Computed values

Q: What does HSE give for the point defect Vac_Ni^× (12-fold site) in VNi5In in P4/mmm (28-atom supercell)?
A: The density of states within about 0.4 eV of the Fermi level is 0.431 states/eV per atom.

Task: estimate the PET-MAD-S 1.6 (machine-learned potential) result for Nb12Bi3Sb in Fm-3.
Answer: shear modulus (Hill average) 78.84 GPa, Young's modulus (Hill average) 199.9 GPa, highest zone-centre vibration of the computed cell 220.8 cm⁻¹, energy of mixing from Nb3Bi and Nb3Sb in the Pm-3n structure -0.957 meV/atom, Poisson's ratio (Hill average) 0.268 and longitudinal speed of sound in a polycrystal 4.942 km/s